stibnite (antimony(III) sulfide), Nb substitutional on Sb, at the 4c position, 5 × S at ⟨d⟩ = 2.70 Å by DD-RSH-CAM -> distance from the Nb atom to its nearest neighbour, S (charge +2) 2.32 Å, displacement of the Nb atom from the lattice site (charge +2) 0.18 Å, distance from the Nb atom to its nearest neighbour, S (charge +1) 2.43 Å, displacement of the Nb atom from the lattice site (charge +1) 0.15 Å, distance from the Nb atom to its nearest neighbour, S (charge 0) 2.49 Å, displacement of the Nb atom from the lattice site (charge 0) 0.22 Å